At the TM level, Ta₂GaC [R3m] shows a N(E) within ~0.2 eV of EF of 0.342 states/eV per atom and an avg. Fermi velocity vF of 5.581 10⁵ m/s.
At the rMS-RPBEl level, Sc₃Ni₂Zn [P4/mmm] shows a cell volume per atom of 16.9 Å³/atom.